DFT results

Compound	Space group	Theory	Result
Sc2Ni3Si5	No. 72	r2SCAN meta-GGA	reflectance (450 nm) 49 %; reflectance (550 nm) 49 %; reflectance (633 nm) 51 %; reflectance (650 nm) 52 %
ScZn8	I4/mmm	r2SCAN meta-GGA	electrons per atom (filled shells, Sc 3d) 2.6; band centre from the Fermi level (filled shells, Sc 3d) -1.86 eV; electrons per atom (filled shells, Zn 3d) 10; band centre from the Fermi level (filled shells, Zn 3d) -7.85 eV
Pr8B7Cl7	No. 2	r2SCAN meta-GGA	mean Bader charge (Pr) 1.52 e; mean Bader charge (B) -0.90 e; mean Bader charge (Cl) -0.84 e
CaInGa6	No. 25	r2SCAN meta-GGA	states at the Fermi level per eV per atom of its element (Ca 3d) 0.29; states at the Fermi level per eV per atom of its element (In 5s) 0.11; states at the Fermi level per eV per atom of its element (In 5p) 0.23; states at the Fermi level per eV per atom of its element (Ga 4s) 0.057; states at the Fermi level per eV per atom of its element (Ga 4p) 0.21
RbFeF4	P4/mbm	r²SCAN+U	field gradient Vzz (Rb) 1.06 ×10²¹ V/m²; field gradient's asymmetry (Rb) 0.21; quadrupole coupling size (Rb) 3.42 MHz; highest NQR line (Rb) 1.72 MHz; field gradient Vzz (Fe) -6.38 ×10²¹ V/m²; field gradient's asymmetry (Fe) 0.00
Ni2Pd3Zn	No. 65	r2SCAN meta-GGA	volume 13.3 Å³ per atom
Zr3AuAl3Si2	No. 189	r2SCAN meta-GGA	colour CIELAB (L*) 78; colour CIELAB (a*) 0.00; colour CIELAB (b*) 5; colour CIELAB (C*) 5
Mo6Fe3RhN2	No. 4	r2SCAN meta-GGA	magnetisation 0.62 T; spin polarisation at Fermi level -18 %
V3Si2O5(OH)4	P31m	r²SCAN+U+rVV10 shifted to the HSE06 gap	calculated onset above band gap 1.69 eV; onset of direct absorption at 10 per μm 5.34 eV; direct absorption at 589 nm 0.00 per μm; efficiency of an ideal solar cell 0.5 μm thick by direct absorption 4.6 %
La3Cu4Ga4	No. 71	r2SCAN meta-GGA	nearest neighbours (Cu–Ga) 2.49 Å; nearest neighbours (La–Cu) 3.20 Å
AgHg2GaSe4	No. 121	r²SCAN+rVV10	electrons per atom (filled shells, Ga 4p) 1.7; electrons per atom (filled shells, Se 4p) 4.8; band centre from the Fermi level (filled shells, Se 4p) -2.79 eV
ScIrCuAl	No. 216	r2SCAN meta-GGA	interband ε2 (0.5 eV) 60; interband ε2 (0.75 eV) 37; interband ε2 (1 eV) 22; interband ε2 (1.25 eV) 15; interband ε2 (1.5 eV) 7.0; interband ε2 (2 eV) 8.7
MoO(PO4)	No. 62	r²SCAN+U	mean Bader basin volume (Mo) 9.8 Å³; mean Bader basin volume (P) 2.7 Å³; mean Bader basin volume (O) 15.4 Å³
Rb3TiCl6	No. 15	r²SCAN+U+rVV10	net magnetic moment 0.10 μB per atom
KGaP2S7	No. 5	r2SCAN meta-GGA	electron mass (along b) 1.5 m_e; electron mass (along [101]) 2.1 m_e; electron mass (at 17° from [10−1]) 8.9 m_e
YPt3O6	No. 65	r2SCAN meta-GGA	field gradient Vzz (Y) -6.98 ×10²¹ V/m²; field gradient's asymmetry (Y) 0.60